Simulation summary

MnNiSeS in Pmm2, #25, superlattice with 1/1 periodicity
functional: r²SCAN+rVV10
electronic DOS in a window of about ±0.4 eV centered on the Fermi energy: 0.603 states/eV per atom

Ta2Cr3Co in R-3m, #166
functional: AM05
remark: doubtful: it includes the strain energy of another functional's geometry
enthalpy of formation: -0.13 eV per atom

Sr2Zn2In4SnPb in P4mm, #99, superlattice with 2/2 periodicity
functional: HSE06
remark: doubtful: the k-mesh, or the interpolation on it, may be too coarse
electronic DOS in a window of about ±0.4 eV centered on the Fermi energy: 0.231 states/eV per atom

AgNiIn2 in P-6m2, #187
functional: HSE12
calculated band gap: 0.00 eV

Mn2SSe2, isolated sheet, bilayer, one layer rotated by 180°, Se directly above S
functional: r²SCAN+rVV10
WF: 5.71 eV

AlGaSSe2 in Imm2, #44, superlattice with 1/1 periodicity
functional: PET-OMat-S (machine-learned potential)
θD^el: 258.6 K

TaN in P63/mmc
functional: RPA@r²SCAN
enthalpy of formation: -1.18 eV per atom
measured: TaN (hexagonal): formation enthalpy = -1.3 eV/atom (298 K)

Li2MnBr2Cl2 in Pmm2, #25, superlattice with 2/2 periodicity
functional: r²SCAN
aggregate shear-wave velocity VS: 2.096 km s⁻¹
θD^el: 248.0 K